Computed values

Pd5Pb7 (I4mm) by HSE06 hybrid DFT -> density of states N(E) averaged over approximately EF ± 0.4 eV 0.381 states/eV per atom
Ti3Fe2Ga3 (P-62m) by AM05 -> density of states N(E) averaged over approximately EF ± 0.4 eV 0.725 states/eV per atom
La2Co8AlGa (Immm) by r2SCAN meta-GGA -> density of states N(E) averaged over approximately EF ± 0.4 eV 0.834 states/eV per atom, spin polarisation of the electronic states near the Fermi level -33.62 %, ω_max(Γ) of the simulation cell 294.2 cm-1, max. atomic spin moment ms 1.807 μB, mixing enthalpy with respect to Cmmm LaCo4Al and Cmmm LaCo4Ga -0.300 meV atom⁻¹
CoPt3Si8 (Pm-3m) by GGA-PBEsol -> density of states N(E) averaged over approximately EF ± 0.4 eV 0.193 states/eV per atom, ω_max(Γ) of the simulation cell 429.0 cm-1, mixing enthalpy with respect to Fm-3m CoSi2 and Fm-3m PtSi2 -11.16 meV atom⁻¹
Ti3C2V (P63/mmc) by r²SCAN+SOC -> density of states N(E) averaged over approximately EF ± 0.4 eV 0.698 states/eV per atom
Zr3CuAu2Ga3Sn3 (P-1) by r²SCAN+SOC -> density of states N(E) averaged over approximately EF ± 0.4 eV 0.380 states/eV per atom
CsCl-type ScRu by optB88-vdW -> density of states N(E) averaged over approximately EF ± 0.4 eV 0.865 states/eV per atom
ZrScRh10 (C2/m), -2.25% uniaxial strain parallel to [100] by GGA-PBEsol -> density of states N(E) averaged over approximately EF ± 0.4 eV 1.119 states/eV per atom, strain energy 5.222 meV atom⁻¹, σ (uniaxial, tension positive) -5.254 GPa
AlAu (P-3m1), superlattice period 4 + 4 by SCAN+rVV10 (remark: doubtful) -> density of states N(E) averaged over approximately EF ± 0.4 eV 0.300 states/eV per atom
Sr2Pt2Si3Ge3 (C2) by AM05 -> density of states N(E) averaged over approximately EF ± 0.4 eV 0.303 states/eV per atom
La3Y3Bi3Te2Se (Cm), at 3 GPa by DFT-LDA -> density of states N(E) averaged over approximately EF ± 0.4 eV 0.475 states/eV per atom
1T-PdS2 by DFT-LDA -> density of states N(E) averaged over approximately EF ± 0.4 eV 0.345 states/eV per atom
BaZn2AlSn (Fmm2) by HSE06 hybrid DFT -> density of states N(E) averaged over approximately EF ± 0.4 eV 0.286 states/eV per atom
Ti3RuZnCd (I4/mmm) by AM05 -> density of states N(E) averaged over approximately EF ± 0.4 eV 0.798 states/eV per atom
MgMoSe4 (P2/c) by TM -> density of states N(E) averaged over approximately EF ± 0.4 eV 0.416 states/eV per atom
TaF4 (I4/mmm) by HSE06+D3(BJ) -> density of states N(E) averaged over approximately EF ± 0.4 eV 0.210 states/eV per atom, ω_max(Γ) of the simulation cell 671.0 cm-1
Ti2Rh4SiGe (Cmmm) by LDA (VWN) -> density of states N(E) averaged over approximately EF ± 0.4 eV 0.564 states/eV per atom
HfZrIn (P63/mmc) by r2SCAN meta-GGA -> density of states N(E) averaged over approximately EF ± 0.4 eV 0.912 states/eV per atom, ω_max(Γ) of the simulation cell 171.8 cm-1, mixing enthalpy with respect to P63/mmc Zr2In and P63/mmc Hf2In 1.954 meV atom⁻¹
WB (P21/m) by GGA-PBEsol -> density of states N(E) averaged over approximately EF ± 0.4 eV 0.386 states/eV per atom
Cu3SbTe4 (C2/m) by HSE06 hybrid DFT -> density of states N(E) averaged over approximately EF ± 0.4 eV 0.326 states/eV per atom, ω_max(Γ) of the simulation cell 210.1 cm-1
AgInSn (Pmc21) by GGA-PBEsol -> density of states N(E) averaged over approximately EF ± 0.4 eV 0.388 states/eV per atom, VRH shear modulus G 19.42 GPa, E_VRH 53.07 GPa, free-carrier plasma energy averaged over all directions 6.214 eV, (ρλ)_avg over directions 12.83 10⁻¹⁶ Ω m², Poisson's ratio (Hill) 0.366
SrNiRuGe2 (F222) by vdW-DF3-opt2 -> density of states N(E) averaged over approximately EF ± 0.4 eV 0.448 states/eV per atom
In3N2P (P3m1), uniaxially strained by +3% along [11-20], zero transverse strain by DFT-LDA -> density of states N(E) averaged over approximately EF ± 0.4 eV 0.075 states/eV per atom
Ti3TaO7 (C2221) by TASK -> density of states N(E) averaged over approximately EF ± 0.4 eV 0.405 states/eV per atom, spin polarisation of the electronic states near the Fermi level 81.63 %, max. atomic spin moment ms 0.619 μB
Ir8CoRu (P4/m) by HSE06 hybrid DFT -> density of states N(E) averaged over approximately EF ± 0.4 eV 0.747 states/eV per atom, ω_max(Γ) of the simulation cell 226.7 cm-1, mixing enthalpy with respect to I4/m Ir4Co and I4/m Ir4Ru 141.7 meV atom⁻¹
Pt3Au6ZnHg2 (Cmm2), +2% biaxial strain in the (100) plane by GGA-PBEsol -> density of states N(E) averaged over approximately EF ± 0.4 eV 0.327 states/eV per atom, strain energy 4.031 meV atom⁻¹, average in-plane normal stress (+ tensile, − compressive) 1.736 GPa
La3ZnCdSn2 (Imm2) by rev-vdW-DF2 -> density of states N(E) averaged over approximately EF ± 0.4 eV 0.891 states/eV per atom
TiNb2Fe2Pd (I4mm) by GGA-PBEsol -> density of states N(E) averaged over approximately EF ± 0.4 eV 0.916 states/eV per atom, VRH shear modulus G 71.61 GPa, E_VRH 193.2 GPa, ω_max(Γ) of the simulation cell 326.2 cm-1, mixing enthalpy with respect to P4/mmm Ti3Fe2Pd and P4/mmm Nb3Fe2Pd -10.56 meV atom⁻¹, Poisson's ratio (Hill) 0.349
GeC (Ama2) by rev-vdW-DF2 -> density of states N(E) averaged over approximately EF ± 0.4 eV 0.236 states/eV per atom
W3TaGeSi7 (P4mm) by r2SCAN meta-GGA -> density of states N(E) averaged over approximately EF ± 0.4 eV 0.172 states/eV per atom
Ta2HfSnSe8 (C2/m) by HSE06+D3(BJ) -> density of states N(E) averaged over approximately EF ± 0.4 eV 0.251 states/eV per atom
MgHfNiPd (Cmm2) by GGA-PBEsol -> density of states N(E) averaged over approximately EF ± 0.4 eV 0.595 states/eV per atom, ω_max(Γ) of the simulation cell 283.5 cm-1, mixing enthalpy with respect to P4/mmm MgHfPd2 and P4/mmm MgHfNi2 10.71 meV atom⁻¹